Simulation summary

## 4H-SiC, P_Si-O_C pair, in its lowest form at each charge
HSE06 results
remark: the pair may not be bound; not checked against measurements
ΔV_rel (q = +3, EF = EV): -1.4 Å3
charge-state +3 relaxation volume, Fermi level pinned to the conduction band edge: -0.3 Å3
formation energy shift per percent of tensile biaxial (001) strain, q = +3, at EF = EV: -115 meV/%
strain derivative of the defect formation energy for uniaxial stress along [100] (tensile strain positive), charge state +3, EF at the VBM, minimum over defect orientations: -76 meV/%
upper limit over orientations of the formation energy vs. tensile strain slope, uniaxial stress along [100], charge +3, Fermi energy at the valence band edge: 17 meV/%

## diamond cubic Si in Fd-3m, In_Si-Al_Si pair, in its lowest form at each charge
r2SCAN results
remark: the pair may not be bound
ΔV_rel (q = -2, EF = EV): 16.3 Å3
charge-state -2 relaxation volume, Fermi level pinned to the conduction band edge: 21.9 Å3
formation energy shift per percent of tensile biaxial (001) strain, q = -2, at EF = EV: -124 meV/%
strain derivative of the defect formation energy for uniaxial stress along [110] (tensile strain positive), charge state -2, EF at the VBM, minimum over defect orientations: -61 meV/%
upper limit over orientations of the formation energy vs. tensile strain slope, uniaxial stress along [110], charge -2, Fermi energy at the valence band edge: -56 meV/%

## monoclinic HfO2 in P2_1/c, Ir_i center, in its lowest form at each charge
HSE06 results
remark: not checked against measurements
ΔV_rel (q = +2, EF = EV): 10.3 Å3
charge-state +2 relaxation volume, Fermi level pinned to the conduction band edge: 10.4 Å3